Calculated properties

MgAg3In3, (0001) film, about 11 Å thick (on the ordered crystal's own axes), with Tl for the outermost In
functional: PBEsol
remark: doubtful
WF: 3.9 eV